Simulation summary

crystal  symmetry  method  N(E) within ~0.2 eV of E$_{F}$ [states/eV per atom]
Zr$_{2}$Ti$_{3}$Ni$_{2}$  C2/m, monoclinic  r²SCAN+rVV10  0.970